diffusion of the Cu self-interstitial along the (211) twin boundary in θ-CuAl2 / DFT (r2SCAN) (remark: not checked against measurements) / segregation energy referenced to the identical defect in bulk CuAl₂ (negative values favor segregation): -0.82 eV